First-principles data

| compound | symmetry | case | theory | result |
|---|---|---|---|---|
| orthorhombic Cs2SnBrCl3I2 | No. 42 | biaxial ε∥ = +3%, (100) plane | r2SCAN | longest Cs–X distance (X = first-shell neighbor) 4.154 Å; out-of-plane strain ε⊥ for the (100) orientation -4.029 % |
| CsRbAu2O4 | Amm2 | at 1 GPa | HSE06 | longest Cs–X distance (X = first-shell neighbor) 3.064 Å; relative volume variation -4.736 % |
| orthorhombic CsRbLi2Zn2O4 | No. 21 | uniaxial [001] strain of -1% | r2SCAN | longest Cs–X distance (X = first-shell neighbor) 3.874 Å; average strain perpendicular to the loading direction 0.225 % |
| orthorhombic Cs2TlCl3 | No. 71 | biaxial ε∥ = -0.75%, (001) plane | HSE06 | longest Cs–X distance (X = first-shell neighbor) 3.550 Å; out-of-plane strain ε⊥ for the (001) orientation 0.679 % |